Compound  Space group  System  Functional  Remark  Result
vanadium sulfide (VS2)  P6_3/mmc, No. 194  -  rVV10  -  min. optical phonon freq. at Γ (imag. as negative) 25.71 cm-1
Cr2SiMoC4  P3m1, No. 156  lattice fixed to that of Ti2SiMoC4  PBEsol  -  min. optical phonon freq. at Γ (imag. as negative) 86.19 cm-1
magnesium scandium germanide (MgScGe2)  P4/mmm, No. 123  -  AM05  -  min. optical phonon freq. at Γ (imag. as negative) 127.1 cm-1
La3Zr2N4  P-3m1  -  PET-OMAD-S (machine-learned potential)  -  min. optical phonon freq. at Γ (imag. as negative) 40.15 cm-1
Si2Te  Cmcm, No. 63  pressurized to 8 GPa  LDA  -  min. optical phonon freq. at Γ (imag. as negative) 15.39 cm-1
intermetallic MnFe2Ni  R-3m, No. 166  -  r2SCAN  -  min. optical phonon freq. at Γ (imag. as negative) 98.42 cm-1
PtBaAs2O8  C2/m, No. 12  -  SevenNet-l3i5+D3(BJ) (machine-learned potential)  -  min. optical phonon freq. at Γ (imag. as negative) 56.22 cm-1
silver copper thallium sulfide (AgCuTl2S4)  I-42m, No. 121  (001) in-plane biaxial strain of +3.6%  LDA  -  min. optical phonon freq. at Γ (imag. as negative) 43.96 cm-1
black P  Cmce  -1.5% uniaxial strain along [100]  LDA  -  min. optical phonon freq. at Γ (imag. as negative) 113.8 cm-1
intermetallic MoCo2Au2  P-3m1, No. 164  -  PBEsol  -  min. optical phonon freq. at Γ (imag. as negative) 31.09 cm-1
Cs6OTe2  P-3m1, No. 164  -  r2SCAN+D3(BJ)-ATM  -  min. optical phonon freq. at Γ (imag. as negative) 22.33 cm-1; average high-frequency dielectric constant 4.083; n∞ (orientational average) 2.021; birefringence (ne − no) 0.008
intermetallic AgAl3  Pmmm, No. 47  -  EAM (force field)  -  min. optical phonon freq. at Γ (imag. as negative) 90.66 cm-1
Cu2Ba2STeSe  Cm, No. 8  (001) in-plane biaxial strain of +2%  PET-MAD-S 1.6 (machine-learned potential)  -  min. optical phonon freq. at Γ (imag. as negative) 43.39 cm-1
BiCdMgLi2Sb  Pmm2, No. 25  -  PET-MAD-S 1.6 (machine-learned potential)  -  min. optical phonon freq. at Γ (imag. as negative) 53.89 cm-1
Al2Se5  C2/m  -1% uniaxial strain along [010]  r2SCAN+D3(BJ)  -  min. optical phonon freq. at Γ (imag. as negative) -46.63 cm-1
ScSbO4  P2_1/c, No. 14  -  PET-MAD-S 1.6+D3(BJ) (machine-learned potential)  -  min. optical phonon freq. at Γ (imag. as negative) 119.0 cm-1; Tr(κL)/3 at 300 K 22.41 W/(m·K); mean κ_lat of the monoisotopic crystal at T = 300 K 22.50 W/(m·K)
hafnium vanadium nitride (HfV2N)  P4/nmm, No. 129  lattice fixed to that of TiV2N  HSE06  -  min. optical phonon freq. at Γ (imag. as negative) -62.07 cm-1
intermetallic MoCuZn  P4mm, No. 99  -  PBEsol  -  min. optical phonon freq. at Γ (imag. as negative) 77.52 cm-1; phonon contribution to the basal-plane electrical resistivity at 300 K 11.73 μΩ cm; c-axis electron-phonon resistivity at 300 K 25.17 μΩ cm; electron-phonon mass enhancement parameter λ 0.502; electronic mean free path ℓ at 300 K 7.862 nm
AlGaPAs  R3m, No. 160  uniaxial [0001] strain of -2%  PBEsol  -  min. optical phonon freq. at Γ (imag. as negative) 68.94 cm-1
AlZn3  R-3m  -  HSE06  doubtful: it relaxed to a cell whose proportions differ from the given one's by over 8%  min. optical phonon freq. at Γ (imag. as negative) 80.06 cm-1
BeCN2  I-4m2, No. 119  -  PET-OMat-S (machine-learned potential)  -  min. optical phonon freq. at Γ (imag. as negative) 358.0 cm-1
CdCu2SiS2Te2  C2, No. 5  uniaxial [001] strain of -2%  PBEsol  -  min. optical phonon freq. at Γ (imag. as negative) 49.24 cm-1
Hg2CuBS4  I-4, No. 82  uniaxial [100] strain of +1.5%  PET-OMat-S (machine-learned potential)  -  min. optical phonon freq. at Γ (imag. as negative) 33.53 cm-1
Al4NSb3  I-42m  -  MACE-MPA-0 (machine-learned potential)  -  min. optical phonon freq. at Γ (imag. as negative) 64.08 cm-1